{"compound": "NaLiHg2F6", "space_group": "No. 148", "method": "DFT-r2SCAN", "field gradient Vzz (Na) [×10²¹ V/m²]": 0.80, "field gradient's asymmetry (Na)": 0.00, "quadrupole coupling size (Na) [MHz]": 2.02, "highest NQR line (Na) [MHz]": 1.01, "field gradient Vzz (Li) [×10²¹ V/m²]": 0.054, "field gradient's asymmetry (Li)": 0.00}
{"compound": "Ba2TiTe4", "space_group": "P21/m", "method": "r2SCAN+rVV10", "elastic constant (C44) [GPa]": 13.7, "elastic constant (C55) [GPa]": 19.3, "elastic constant (C66) [GPa]": 6.9, "elastic constant (C15) [GPa]": -12.4, "elastic constant (C25) [GPa]": -0.4, "elastic constant (C35) [GPa]": 6.7}